At the r2SCAN with semicore states level, an O atom (bonded to 1 In, 1 Ga and 1 Zn at 1.83 to 2.17 Å) in InGaZnO4 quenched into the amorphous state at 270 K ps⁻¹ (quenched structure 1, no defects) (remark: such values missed their lab check; a learned potential made the glass) shows a ¹⁷O quadrupolar coupling constant C_Q of 3.75 MHz.